Simulation summary

Q: What does HSE06-D3//r2SCAN+rVV10 give for SiH3(NMe2) adsorbed on GaAs(100)-(2×2), ending in As-S pairs (0.78 intact molecules per nm²) (remark: not checked against measurements)?
A: The energy of adsorption, negative when adsorption is favorable is -0.66 eV.